| formula | system | functional | remark | result |
|---|---|---|---|---|
| zinc-blende ZnS(110), with one H2S for each top Zn, a third of them split into SH and H | band of the S-H stretch of weakly hydrogen-bonded SH2 bonded to Zn (the 2nd highest in wavenumber of 4 such; one mode per cell), 1.2 nm² cell | r2SCAN+rVV10 | - | mean length of the stretching bonds 1.364 Å; Cartesian force constant between the bond's two atoms (along the bond) 21.1 eV/Å²; hydrogen-bond length from H to S 2.52 Å |
| β-Si3N4(0001) with 6.0 NH2 and 6.0 NH per nm² | band of the Si-N stretch of NH2 bonded to Hf and Si (4 modes per cell) at the reacting site after the step N-HfCl3* + NH3 → N-HfCl2(NH2)* + HCl (earlier: HfCl4 binds at N-H and loses Cl as HCl), 1.5 nm² cell | rev-vdW-DF2 | the product may have lower forms | mean length of the stretching bonds 1.771 Å |
| hydroxylated m-HfO2(-111) with 2.3 terminal and 2.3 bridging OH groups per nm² | band of the Hf-O stretch of OH bonded to two Hf (mixed with the antisymmetric Hf-O stretch of O bonded to three Hf and Mo; one mode per cell) at the reacting site after the step O-H* + MoF6 → O-MoF5* + HF, slab model with a cell area of 1.3 nm² | DFT (PBEsol) | other bonds also changed, which the equation doesn't show; the product may have lower forms | mean length of the stretching bonds 2.045 Å |
| α-cristobalite SiO2(101) with a single-silanol density of 4.9 nm⁻² | band of the symmetric C-H stretch of CH3 bonded to Si (3 modes per cell) at the reacting site before the step O-SiMe3* + SiH2Cl2 → O-SiH2Cl* + SiMe3Cl (earlier: SiMe3(NMe2) binds at O-H and loses NMe2 as HNMe2), slab model with a cell area of 1.6 nm² | rev-vdW-DF2 | - | mean length of the stretching bonds 1.103 Å |
| bare Mo(110) | band of the C-C stretch of CH bonded to two C and Ru (the lower in wavenumber of 2 such; one mode per cell) at the reacting site after the step RuCp2 → Ru(C5H5)* + C5H5*, 1.1 nm² cell | r2SCAN+rVV10 | the product may have lower forms | mean length of the stretching bonds 1.423 Å; Cartesian force constant between the bond's two atoms (along the bond) 28.0 eV/Å² |
| uncovered (110) face of tungsten | band of the W-O stretch of O bonded to Mo and three W (mixed with the antisymmetric W-O stretch of O bonded to Mo and three W; antisymmetric Mo-O stretch of O bonded to Mo and three W; the 3rd highest in wavenumber of 3 such; one mode per cell) at the reacting site after the step MoO2Cl* → MoO2* + Cl* (earlier: MoO2Cl2 dissociates at its bond to Cl), slab model with a cell area of 1.1 nm² | rev-vdW-DF2 | other bonds also changed, which the equation doesn't show; the product may have lower forms | mean length of the stretching bonds 2.171 Å |
| clean Ge(100)-p(2×2) with buckled dimers | band of the antisymmetric C-H stretch of CH3 bonded to N (the higher in wavenumber of 2 such; 6 modes per cell) at the reacting site after the step Hf(NEtMe)4 → Hf(NEtMe)3* + NEtMe*, slab model with a cell area of 1.3 nm² | r2SCAN+rVV10 | the product may have lower forms | mean length of the stretching bonds 1.094 Å; Cartesian force constant between the bond's two atoms (along the bond) 29.3 eV/Å² |
| H-terminated Si(100)-(2×1) (one H per dimer atom) | band of the antisymmetric B-H stretch of BH2 bonded to B (one mode per cell) at the reacting site after the step Si-H* + B2H6 → Si-B2H5* + H2, slab model with a cell area of 1.2 nm² | rev-vdW-DF2 | the product may have lower forms | mean length of the stretching bonds 1.197 Å |